PBEsol predicts that a (001)-oriented slab of Rh4Pd (about 14 Å thick ({110} on the underlying cubic axes), with Ir for the outermost Rh) has a DOS near EF (about ±0.2 eV) of 1.556 states/eV per atom.

vdW-DF predicts that monoclinic BaCuBSe3(0 0 1) [C2/m, No. 12] (7.1 Å film) has a calculated band gap of 1.23 eV.